Calculated properties

the gas-phase reaction Zn(EtCp)2 → Zn(EtCp) + EtCp by r2SCAN-D4//PBE0-D3(BJ) (remark: not checked against measurements) → enthalpy of bond dissociation at 298 K 229.4 kJ mol⁻¹
amorphous MoO3 with 4.1 OH per nm² (a model of molybdenum's native oxide), reaction O-H* + Ru(acac)3 → O-Ru(acac)2* + Hacac (Ru(acac)3 = tris(acetylacetonato)ruthenium), 1.46 nm² cell, gas at 10 Pa by transition-state theory on r2SCAN+rVV10 (remark: this method missed its lab check on sticking probabilities; an electron probably moves on adsorption; an upper limit; from a constrained structure, not a true saddle; one patch of a glass that a learned potential made; the adsorbed molecule is an ion; with estimated vibrations) → activation energy for reaction out of the adsorbed state from the Arrhenius equation at 250 °C 1.03 eV, log10 of the prefactor of the reaction from the adsorbed state in s⁻¹ at 250 °C 10.5, log k (base 10, k in s⁻¹) for the surface reaction from the adsorbed state at 250 °C 0.5
elementary step Mo(NH$_3$)F$_4$* → MoF$_4$* + NH$_3$* on the Mo/N termination of β-Mo$_2$N(001) by harmonic transition-state theory on rev-vdW-DF2 (remark: this method missed its lab check on barriers; the program warned about an electronic state; the barrier may be too low, as DFT didn't follow the whole path) → log10 k$_b$ (s⁻¹ per site, unit coverages) at 300 °C 3.1
a-Si$_3$N$_4$ with an areal density of 4.3 per nm² for NH$_2$ and 4.3 per nm² for NH, reaction N-[C2H6ClSi]* + MoO2Cl2 → N-MoOCl2(O[C2H6ClSi])* at a full inhibitor layer of dichlorodimethylsilane (bound by SiMe2Cl2 + H* → SiC2H6Cl* + HCl; 2.6 per nm²), 1.16 nm² supercell, gas pressure 10 Pa by transition-state theory on HSE06-D3(BJ)//r2SCAN+rVV10 (remark: not checked against measurements; an unconfirmed saddle; its edge-sharing tetrahedra may be unusually reactive; one patch of a glass that a learned potential made; the slab has a lower form; with estimated vibrations) → lg(r$_{net}$ / s⁻¹) per site, competing pathways excluded, T = 250 °C -16.7, lg(r$_{net}$ / s⁻¹) per site, competing pathways excluded, T = 400 °C -13.4, lg(r$_{net}$ / s⁻¹) per site, competing pathways excluded, T = 550 °C -11.3